Simulation summary

L12 MnPd₃ by PBEsol+DMFT → maximum long-time d-shell magnetic moment in the paramagnetic phase 4.113 Bohr magnetons, maximum instantaneous local moment of a d shell 4.192 Bohr magnetons
CaLaPdAu (F-43m), (110) surface, 12.7 Å film by HSE06 → theoretical band-gap energy 0.00 eV
CdZnSnSe₄ (I4̄), neutral tin vacancy defect (v_Sn), relative to the pure elements, supercell of 35 atoms by MS-B86bl (remark: doubtful: it includes the strain energy of another functional's geometry) → defect formation enthalpy ΔH_f 3.49 eV
Ti₃VC₂Sb₂ (112̄0) surface (P3m1), 6.4 Å thick film by GGA-PBEsol → surface energy γ 1.98 J/m^2
RuCuO₄ (Pnc2), neutral oxygen vacancy defect (v_O) (next to 2 Cu and 1 Ru), 24-atom host supercell by HISS → electronic DOS in a window of about ±0.4 eV centered on the Fermi energy 0.277 states/eV per atom
Sn₃Ge₂ (Cm), silicon incorporated on the germanium sublattice (Si_Ge) (next to 4 Ge and 4 Sn), 25% Si substitution by MVS → electronic DOS in a window of about ±0.4 eV centered on the Fermi energy 0.367 states/eV per atom
Sr₂Ni₃ (1 1 0) surface (Cmce), 4.5 Å thick film by r²SCAN → electronic DOS in a window of about ±0.4 eV centered on the Fermi energy 1.550 states/eV per atom
Zr₂N (1 1 0) surface (I4₁/amd), 7.9 Å thick film by BEEF-vdW → E_vac − E_F 3.41 eV